First-principles data

Crystal  Space group  Method  Result
La₂Pd₂Al  No. 127  r2SCAN  average Bader volume per La atom 22.3 Å3; average Bader volume per Pd atom 25.2 Å3; average Bader volume per Al atom 24.5 Å3
Y₃MgRu₂  No. 123  r2SCAN  resistivity × MFP, worst axis 14.9 ×10⁻¹⁶ Ω m²
BiCoSe  No. 31  r2SCAN  bulk elastic modulus 83 GPa
KPaV₂O₈  No. 164  r2SCAN shifted to the HSE06 gap  direct optical absorption onset E_onset at 1 μm⁻¹ 4.76 eV; theoretical absorption onset relative to the band gap 0.07 eV; direct optical absorption onset E_onset at 10 μm⁻¹ 4.82 eV; direct absorption coefficient at 589 nm 0.00 per μm; theoretical maximum power conversion efficiency of a 0.5 μm thick solar cell from direct absorption 0.0 %
CaPd2Sn2  P4/nmm  r2SCAN  imaginary dielectric function ε_2 (interband only) at 0.5 eV 50; imaginary dielectric function ε_2 (interband only) at 0.75 eV 59; imaginary dielectric function ε_2 (interband only) at 1 eV 33; imaginary dielectric function ε_2 (interband only) at 1.25 eV 28; imaginary dielectric function ε_2 (interband only) at 1.5 eV 19; imaginary dielectric function ε_2 (interband only) at 2 eV 8.4
Hf₂CoNi  No. 38  r2SCAN  E_f -0.39 eV/atom
GaNb₄Te₆Se₂  No. 44  r2SCAN+rVV10 shifted to the HSE06 gap  theoretical absorption onset relative to the band gap 0.10 eV; direct optical absorption onset E_onset at 10 μm⁻¹ 1.16 eV; direct absorption coefficient at 589 nm 24 per μm; theoretical maximum power conversion efficiency of a 0.5 μm thick solar cell from direct absorption 17.8 %
GdYMn₂Cl₂  No. 156  r2SCAN+rVV10  total magnetic moment per atom 1.17 μB/atom
SrZrV₂O₈  No. 164  r2SCAN  electric field gradient (EFG) V_zz at strontium nuclei -10.2 ×10²¹ V/m²; electric field gradient asymmetry η at the strontium nucleus 0.00; magnitude of the Sr quadrupole coupling constant 75.3 MHz; highest nuclear quadrupole resonance frequency of strontium 12.6 MHz; electric field gradient (EFG) V_zz at zirconium nuclei -8.59 ×10²¹ V/m²; electric field gradient asymmetry η at the zirconium nucleus 0.00
Ag4Al7  P1  r2SCAN  modulus of rigidity 31.8 GPa; modulus of elasticity in tension 86.0 GPa; transverse contraction ratio 0.35; density 5.70 g/cc; bulk modulus −V(∂P/∂V) 97.4 GPa; universal elastic anisotropy index 0.87
Ag₇FeF₁₂  No. 148  HSE06  theoretical single-spin-channel band gap 3.34 eV
BaYAu  No. 129  r2SCAN  bulk elastic modulus 35 GPa
TaFeIrGa  No. 216  r2SCAN  C11 285 GPa; C12 195 GPa; C44 119 GPa
ordered MgIn₄.₅Ga₀.₅  No. 123  r2SCAN  ω_p 7.69 eV; Fermi velocity v_F (rms) 11.7 ×10⁵ m/s; bulk resistivity × electron mean free path 10.3 ×10⁻¹⁶ Ω m²; ω_p,min 7.34 eV; largest principal plasma frequency 7.86 eV; ρ_0λ along the best axis 9.89 ×10⁻¹⁶ Ω m²
YAg₃Al₂  No. 63  r2SCAN  σ_abs/V for a small spherical nanoparticle in water at λ = 400–700 nm 18 μm²/μm³; σ_abs/V for a small spherical nanoparticle in water at λ = 700–1350 nm 5.3 μm²/μm³
Cs₃Y₂ThS₆  No. 12  r2SCAN+rVV10  n(S 3p) per atom summed over filled states 4.9; S 3p-band center vs. E_F (occupied states) -4.32 eV
TiNiZn5  P4/mmm  r2SCAN  normalized volume derivative of the magnetic moment, (V/M)(dM/dV) 2.44; bulk modulus −V(∂P/∂V) 111 GPa
HfTi₄Rh  No. 12  r2SCAN  normalized volume derivative of the magnetic moment, (V/M)(dM/dV) 3.36; bulk modulus −V(∂P/∂V) 133 GPa
C₁₅H₁₃N₃O₃  No. 2  r2SCAN+rVV10  E_f -0.06 eV/atom
NaBaBO₃  No. 12  r2SCAN  bulk elastic modulus 73 GPa
Hf₄Ni₂Al₅  No. 10  r2SCAN  theoretical band-gap energy 0.00 eV
V3RhIr2  P4/mmm  r2SCAN  resistivity × MFP, worst axis 9.95 ×10⁻¹⁶ Ω m²; charge-current spin polarization P_j 4 %
Re₂PCl₁₃  No. 11  r2SCAN+rVV10  electron mass parallel to the b-axis 13 m₀; electron mass in a direction 12° away from the perpendicular to the b–c plane 16 m₀; electron m* at 12° relative to the c axis 32 m₀
Ni3Pd2In8  Cmmm  r2SCAN  reflectance at 450 nm 57 %; reflectance at 550 nm 51 %; reflectance at 633 nm 49 %; reflectance at 650 nm 50 %